Simulation summary

When the reaction BH3(g) → BH2* + H* (dissociative adsorption) at the two atoms of one dimer (bare Si and bare Si) on clean Si(001)-2×1, with one Sn atom just under the site (2.36 nm² cell) is calculated with r²SCAN+rVV10, the ZPE shift of the forward reaction barrier, from the adsorbed state is -0.05 eV, the zero-point vibrational energy (ZPVE) correction to the TS energy, relative to the separated reactants is 0.06 eV, the ΔZPE_ads before reaction is 0.10 eV and the change in the product's energy relative to the separated reactants on including ZPE is 0.07 eV.

We ran a collision-limit estimate on r²SCAN-D4//PBE0-D3(BJ) with Lindemann falloff on the gas-phase reaction cyclo[C(CH2CH3)(SiI3)CHCHCHCH] → cyclo[C(CH2CH3)(SiI2)CHCHCHCH] + I (remark: not checked against measurements) and found that its lg(k_upper / s⁻¹) at 300 °C, 100 Pa of N₂ is -7.1.

When F at the O position (FO) in β-Ga₂O₃ (space group C2/m) (threefold (two octahedral Ga neighbors) O site, charge +1) is calculated with r²SCAN, the nearest-neighbor F–Ga distance is 1.94 angstrom, the spring constant for stretching between fluorine and the closest gallium atom is 5.7 eV/Å², the 2nd to 3rd shortest F–Ga interatomic distance is 2.18 angstrom and the radial force constant kr between F and each of the 2nd to 3rd closest neighbouring Ga atoms is -0.6 eV/Å².

We ran harmonic transition-state theory on RPBE//rev-vdW-DF2 on the dissociation of adsorbed CH₃CHCH₂ into adsorbed CH₃CCH₂ and H on the N/Ti-terminated TiN(100) surface (remark: the reactant is unbound in this method, so this means little) and found that its base-10 logarithm of the forward reaction rate constant in s⁻¹ at 200 °C is -1.9, its base-10 logarithm of the forward reaction rate constant in s⁻¹ at 300 °C is 0.6 and its base-10 logarithm of the forward reaction rate constant in s⁻¹ at 400 °C is 2.3.

We ran HSE06 on r²SCAN geometries on an O atom (bonded to 2 Ga and 1 Zn; 3.00 Å from the defect) at an O vacancy (charge +2; the missing O was bonded to 2 Ga and 2 Zn; nearest metals Ga at 1.8 Å, Zn at 2.3 Å, Zn at 2.6 Å, Ga at 2.6 Å and Zn at 3.0 Å) in amorphous gallium zinc oxide with an atomic Ga:Zn ratio of 2:1 (remark: such values missed their lab check; a learned potential made the glass; includes a lasting rearrangement of the glass) and found that its C_Q(¹⁷O) is 5.54 MHz.

When t-phase Hf₀.₅Zr₀.₅O₂ (P42/nmc) with 6.25% Gd (cation-site basis) and 1.56% compensating O vacancies (O-site basis) (clamped to the polar phase's (111) plane at -3% biaxial strain, in its own lowest orientation, one quasi-random Hf15Zr15Gd2O63 cell) is calculated with r²SCAN+rVV10 (remark: the tetragonal cell is distorted, and is tetragonal only on average), the ECN of O is 3.3 and the d_mean(O), bond length is 2.140 angstrom.

We ran PBEsol + Boltzmann transport with a constant relaxation time on Na (space group P63/mmc) (r2SCAN structure) (remark: the same calculation in r2SCAN missed its lab check on Hall coefficients for a constant mean free path) and found that its normal Hall coefficient at 295 K (low field along a, negative for n-type conduction) is -2.35 ×10⁻¹⁰ m³/C, its ordinary weak-field Hall coefficient at 295 K with the field along the c axis (negative for electron-like carriers) is -2.35 ×10⁻¹⁰ m³/C and its ordinary ⟨RH⟩ (295 K, B → 0, orientation average) is -2.35 ×10⁻¹⁰ m³/C.

When the reaction Si-N + NH3 → Si-NH2 + H-N of one molecule with one Si-N bond in Si₃N₄ in non-crystalline form (at one 1.84 Å bond picked as typical, with the attacked Si bonded to 4 N, and the leaving N to 3 Si at angles of 102° and 118° to the bond) is calculated with r²SCAN on r²SCAN+rVV10 geometries (remark: the same calculation in r2SCAN+rVV10 missed its lab check on reaction energies; a learned potential made the glass; other bonds change too), the ΔE_rxn (vs. free molecule + empty glass, negative = favourable) is 1.74 eV.